When CuAcCl4 (P4/nbm) is calculated with r2SCAN+rVV10, the energy of formation is -2.12 eV per atom.
We ran r2SCAN on Rh5Pd3P4 (P-43m) and found that its volume is 14.3 Å³ per atom.
When RhNbSi (Pnma) is calculated with r2SCAN, the energy of formation is -0.93 eV per atom.
We ran PBE against the same mixture on Hf5Si3 (P63/mcm) (compare: mixture) and found that its energy in PBE above the mixture of its competing phases is 35 meV per atom.